DFT results

ligand redistribution BHCl₂(g) + SiH₄(g) → BH₂Cl(g) + SiH₃Cl(g)
functional: transition-state theory with Eckart tunneling on ωB97M-V//ωB97X-D3(BJ)
remark: not checked against measurements
high-pressure-limit log₁₀(reaction efficiency per collision) at 100 °C: -15.9
high-pressure-limit log₁₀(reaction efficiency per collision) at 200 °C: -13.4
high-pressure-limit log₁₀(reaction efficiency per collision) at 300 °C: -11.7
high-pressure-limit log₁₀(reaction efficiency per collision) at 400 °C: -10.5

OH-terminated α-cristobalite SiO₂(101) with 4.9 OH nm⁻² as single silanols, reaction O-AlMeCl* + H → O-AlCl(CH2)* + H2 (hydrogen abstraction by a radical; following O-H* + AlMe2Cl → O-AlMeCl* + CH4; the grafted Al is bonded to one O and one OH of the surface), 1.63 nm² cell
functional: transition-state theory on rev-vdW-DF2//r2SCAN+rVV10
remark: not checked against measurements
log10 of the gas-surface reaction rate per available site (s⁻¹) at a reactant partial pressure of 1 Torr and 100 °C: 4.4
log10 of the gas-surface reaction rate per available site (s⁻¹) at a reactant partial pressure of 1 Torr and 200 °C: 4.3
log10 of the gas-surface reaction rate per available site (s⁻¹) at a reactant partial pressure of 1 Torr and 300 °C: 4.3
log10 of the gas-surface reaction rate per available site (s⁻¹) at a reactant partial pressure of 1 Torr and 400 °C: 4.2

aqueous cleavage of the Si-N bond of Si(OSi(OH)3)(OH)2-NHSiH3 (a cluster model of nitride with silica on it) by HF with H3PO4, 3 further explicit waters, etchant at 1 mol/L, its parts already together, associative path
functional: r2SCAN-D4/SMD//B3LYP-D4
remark: this method missed its lab check; the change with temperature is unreliable; ωB97M-V's Si-N barriers are far below those from measured etch rates
base-10 logarithm of the per-bond Eyring rate in s⁻¹ at 80 °C and a pre-associated etchant concentration of 1 mol L⁻¹: 9.0
base-10 logarithm of the per-bond Eyring rate in s⁻¹ at 160 °C and a pre-associated etchant concentration of 1 mol L⁻¹: 7.4

dissociation of adsorbed N₂ into 2 N adatoms on Rh(211) with NH preadsorbed at 9.4 nm⁻², 1.07 nm² cell
functional: RPBE//rev-vdW-DF2
remark: not checked against measurements; the layer rearranges into a higher form than its reference, and a lower one may exist
ΔE_r (each adsorbed species calculated separately): 2.62 eV

In-Ga-Zn oxide (amorphous, 2:1:1 metal atomic ratio), O atom (bonded to 1 In and 2 Ga; 3.60 Å from the defect) at an O vacancy with one H 3.4 Å away (charge -1; as H on metal; the missing O was bonded to 3 In and 1 Zn; the metals nearest to the vacant site are Ga at 1.6 Å, In at 1.7 Å, In at 2.4 Å, Zn at 3.0 Å and In at 3.6 Å)
functional: HSE06 on r2SCAN geometries
remark: such values missed their lab check; a learned potential made the glass; metals trap two of the electrons, and in HSE06 such forms are almost never as stable as charge +1
¹⁷O C_Q: 6.21 MHz

amorphous indium-gallium oxide (1:1 In:Ga), O atom (bonded to 1 In and 2 Ga; 3.10 Å from the defect) at an O vacancy holding one H (charge +1; as H on metal; the missing O was bonded to 2 In and 1 Ga; nearest metals Ga at 1.7 Å, In at 2.2 Å, In at 2.3 Å, In at 3.6 Å and In at 3.7 Å)
functional: LAK on r2SCAN geometries
remark: such values missed their lab check; a learned potential made the glass
¹⁷O C_Q: 3.55 MHz

reaction Al(C₂H₅)₃* → Al(C₂H₅)₂* + C₂H₅* on Al/Ni-terminated NiAl(110) precovered with 1.2 acac per nm², 1.64 nm² cell, acac: acetylacetonate
functional: RPBE//rev-vdW-DF2
remark: the clean surface's cell may differ in width
transition-state destabilization relative to the clean surface, both energies referenced to the gas (positive = less stable): 0.38 eV

single Mg_N substitution 2.4 Å below the N-terminated (101̄1) surface of ε-TaN, Mg relaxes off the site
functional: r2SCAN+rVV10 on rescaled rev-vdW-DF2 geometries
remark: the same calculation in rev-vdW-DF2 missed its lab check on pure metals; metastable, as the impurity lies over 1 eV lower away from the site; reference state: metastable, as a structure with a displaced host atom lies over 1 eV lower
segregation energy relative to the equivalent site 4.8 Å below the surface (negative if this site is favored): -2.00 eV